First-principles data

| crystal | space group | system | functional | remark | substitution energy [eV] |
|---|---|---|---|---|---|
| Li1 Ni2 P2 | I4/mmm | cadmium incorporated on the lithium sublattice (CdLi), 1 of 5 replaced | mBEEF | doubtful: it includes the strain energy of another functional's geometry | 1.95 |